Computed values

Crystal  Symmetry  Case  Method  Remark  Surface formation energy [J/m2]
orthorhombic Si2CN4  Aea2  (111) face  r2SCAN+rVV10  may be polar  1.82
orthorhombic Co4MnTh  Cmmm  (110) face  DFT (r2SCAN)  -  1.80